Q: What does SevenNet-0 (machine-learned potential) give for a (001)-oriented orthorhombic NiTiSi surface (film thickness 10.5 Å)?
A: The E<sub>surf</sub> is 2.04 J m-2.

Q: What does PBE give for In<sub>3</sub>Au<sub>3</sub>Hf<sub>2</sub> in P-4m2, No. 115?
A: The calculated band-gap energy is 0.00 eV.

Task: estimate the LDA result for a phosphorus substitutional on sulfur (P<sub>S</sub>) in MoSSe in P-6m2, No. 187 (25% P substitution) (remark: doubtful).
Answer: net μ<sub>spin</sub> per cell 0.156 μB and maximum local spin moment 0.116 μB

When AlN (wurtzite, P63mc) is measured, the electron affinity is 1.9 eV (298 K).
Task: estimate the PBE result for a (10-10)-oriented w-AlN surface (film thickness 8.1 Å).
Answer: CBM depth below vacuum 2.93 eV

Q: What does PET-OMat-S (machine-learned potential) give for Al<sub>3</sub>As<sub>2</sub>Sb in Imm2, No. 44?
A: The E<sub>form</sub> is -0.35 eV per atom.

Q: What does WC give for a thallium substitutional on mercury (Tl<sub>Hg</sub>) (next to 4 Se) in Zn<sub>4</sub>Hg<sub>2</sub>Se<sub>5</sub>Te in P3m1, No. 156 (16.7% Tl substitution)?
A: The net μ<sub>spin</sub> per cell is 0.924 μB and the maximum local spin moment is 0.195 μB.

Q: What does PET-MAD-S 1.6 (machine-learned potential) give for the (11-20) surface of Pb3SSeTe in P3m1 (6.6 Å film)?
A: The E<sub>surf</sub> is 0.48 J m-2.

Task: estimate the MACE-MPA-0 (machine-learned potential) result for Ti2HfSrBa2O9 in #65 (remark: doubtful: the cell and its end members may not have kept one structure).
Answer: mixing enthalpy with respect to Cmmm Ba<sub>2</sub>SrTi<sub>3</sub>O<sub>9</sub> and Cmmm Ba<sub>2</sub>SrHf<sub>3</sub>O<sub>9</sub> 9.199 meV/atom

Task: estimate the r2SCAN+rVV10 result for a germanium substitutional on aluminum (Ge<sub>Al</sub>) in MgGaAlO<sub>4</sub> in R3m, No. 160 (1/4 substitution) (remark: doubtful: it includes the strain energy of another functional's geometry).
Answer: energy of substitution 5.01 eV

Q: What does r²SCAN give for a (010)-oriented NbTi<sub>2</sub>Zr<sub>2</sub>N<sub>5</sub> surface in Immm, No. 71 (film thickness 4.4 Å)?
A: The calculated band-gap energy is 0.00 eV.

Task: estimate the r2SCAN+D4 result for a 2D form of CaH<sub>4</sub>CdO<sub>4</sub> in P2/m, No. 10 (3-layer).
Answer: calculated band-gap energy 3.30 eV

Q: What does LDA give for a (100)-oriented rutile VO<sub>2</sub> surface in P4<sub>2</sub>/mnm, No. 136 (film thickness 9.2 Å)?
A: The magnetization M is 0.33 Bohr magnetons per atom.

Task: estimate the HSE06@PBE result for a (100)-oriented rutile GeO<sub>2</sub> surface (film thickness 11.0 Å).
Answer: valence band maximum below the vacuum level 9.81 eV

Q: What does PBEsol give for Bi<sub>2</sub>Cu<sub>2</sub>BaO<sub>8</sub> in R-3, No. 148?
A: The volumetric mass density is 7.138 g/cm3, the avg. NN distance r<sub>NN</sub> is 2.081 Å, the cell length a is 5.263 Å, the c is 23.58 Å and the average distance from Cu to its 6 nearest neighbors is 2.009 Å.

Task: estimate the PBE+D3(BJ) result for a sheet of MgZnCl4 in P2/m (1 layer).
Answer: CBM depth below vacuum 3.31 eV

Task: estimate the vdW-DF-C09 result for the (0001) surface of Mn3Sn in P63/mmc (8.5 Å film).
Answer: magnetization M 1.58 Bohr magnetons per atom

Q: What does PBE give for a neutral magnesium vacancy (V<sub>Mg</sub>) (site 2 of 3) in wadsleyite (Mg<sub>2</sub>SiO<sub>4</sub>) in Imma, No. 74 (pure-element reservoirs, 28-atom supercell) (remark: doubtful: it includes the strain energy of another functional's geometry)?
A: The energy of formation is 8.60 eV.

Q: What does GFN1-xTB (tight binding) give for ordered Sn<sub>0.1</sub>Ge<sub>0.9</sub> in Cm, No. 8?
A: The average DOS within approximately ±0.4 eV of the Fermi level is 0.078 states/eV per atom.

Q: What does r²SCAN give for the (100) surface of alpha-KHF2 in I4/mcm (13.7 Å film)?
A: The CBM depth below vacuum is 0.84 eV.

Q: What does PBEsol give for a 2D form of WS<sub>2</sub>?
A: The valence band maximum below the vacuum level is 5.74 eV.

Task: estimate the PBE result for NiCoCs<sub>2</sub>Cl<sub>6</sub> in P-3m1, No. 164.
Answer: volume per atom 28.2 A^3/atom

Q: What does PBE give for the (11-20) surface of PdNi in R-3m (8.1 Å film)?
A: The vacuum work function is 4.65 eV.

Task: estimate the PBE result for ordered Ge<sub>0.25</sub>Si<sub>0.75</sub> in C2, No. 5.
Answer: closest contact distance among atoms other than hydrogen 2.335 Å

Task: estimate the PBEsol result for a film, in (001) orientation, of AgCa (approximately 14 Å thick, with Zn on the outermost Ag sites).
Answer: calculated band-gap energy 0.00 eV

Q: What does PBE0@PBE give for a (100)-oriented ordered Ge<sub>0.5</sub>Si<sub>0.5</sub>O<sub>2</sub> surface in P-42<sub>1</sub>m, No. 113 (film thickness 6.5 Å)?
A: The calculated band-gap energy is 5.67 eV.

Q: What does PBEsol give for a neutral carbon vacancy (V<sub>C</sub>) in HfC in I4/mmm, No. 139 (+1% biaxial (001) strain, 32-atom supercell, Hf-rich conditions)?
A: The energy of formation is -0.66 eV.

Q: What does HSE06@PBE give for a sheet of Hf2SSe3 in C2/m (3 layers)?
A: The CBM depth below vacuum is 4.77 eV.

Experiment gives AlAs (zincblende, F-43m) a bulk modulus of 77.9 GPa.
Q: What does PBE give for B1 AlAs?
A: The incompressibility is 81 GPa.

Task: estimate the PET-OMAD-S (machine-learned potential) result for ordered Sc<sub>0.6</sub>Ga<sub>0.4</sub>N in I4/mmm, No. 139.
Answer: E<sub>form</sub> -1.27 eV per atom

Q: What does PET-OMat-S (machine-learned potential) give for Au<sub>4</sub>Co<sub>4</sub>YLaAs<sub>4</sub> in Pm, No. 6?
A: The volume per atom is 17.6 A^3/atom.

Q: What does PBEsol give for a neutral fluorine interstitial (F<sub>i</sub>) in 3C-SiC in F-43m, No. 216 (cell size N<sub>atoms</sub> = 54) (remark: doubtful)?
A: The net μ<sub>spin</sub> per cell is 0.001 μB and the maximum local spin moment is 0.000 μB.

Task: estimate the PET-OMAD-S (machine-learned potential) result for ordered Sn<sub>0.25</sub>Si<sub>0.25</sub>Ge<sub>0.5</sub> in I-42d, No. 122.
Answer: E<sub>form</sub> 0.04 eV per atom